Simulation summary

compound	case	functional	remark	ΔE_ads relative to the clean surface (positive = weaker adsorption) [eV]
Zn(C2H5)2 adsorbed on Mo(110) with a precoverage of 3.6 C2H5 nm⁻²	cell cross-section 1.12 nm^2	rev-vdW-DF2	this method missed its lab check on clean surfaces; the layer rearranges into a higher form than its reference, and a lower one may exist; an adsorbed state may be short-lived; it may split as it lands	0.30
CH2 adsorbed on the (0001) surface of ruthenium precovered with 1.3 dmpd per nm²	1.59 nm² cell, dmpd: 2,4-dimethylpentadienyl	optB88-vdW//rev-vdW-DF2	the same calculation in rev-vdW-DF2 missed its lab check on clean surfaces; the clean surface's cell may differ in width	0.00